Calculated properties

## BaCdSbF in P4/nmm, no. 129
PBE results
calculated direct band gap: 0.311 eV

## LuVS<sub>6</sub> in Pm, no. 6, two-dimensional crystal, 2 layers
PBE+D3(BJ) results
density of states N(E) averaged over approximately E<sub>F</sub> ± 0.2 eV: 0.287 states/eV per atom

## Ga<sub>2</sub>InAsSb<sub>2</sub> in I-4m2, no. 119
MACE-MPA-0 (machine-learned potential) results
atomic volume: 24.1 Å^3/atom

## MnPtNi<sub>6</sub> in Fm-3m, no. 225, substitutional Fe impurity at the Mn site, 1 in 4
PBEsol results
lattice constant a: 7.121 Å
doped-site bond distance d<sub>avg</sub>, averaged over the 12 nearest neighbours: 2.497 Å
lattice volume change on a per-atom basis: -0.199 %